Simulation summary

TaNbV2O10 in P1 / GGA-PBE / electron band mass 1.34 m_e
Sc2AlGaO6 in Cm / SCAN / electron band mass 0.56 m_e